First-principles data

r²SCAN ΔSCF predicts that the Te–Al complex ($\mathrm{Te_{Si}}$–$\mathrm{Al_{Si}}$) in Si (charge +1, atom: Te with 3 Si at 2.60 Å and 1 Al at 2.69 Å, part of the defect) (remark: such values missed their lab check, which had only other elements; one k-point can split like atoms by about 0.3 eV) has a ΔE$_{B}$(Te 3d) relative to Te_Si (q = +2) of -0.55 eV, an initial-state contribution to the Te 3d core-level shift relative to substitutional Te on the Si site in charge state +2 of -0.63 eV and a Te 3d XPS shift due to final-state effects (referenced to tellurium substituting for silicon in the +2 charge state) of 0.08 eV.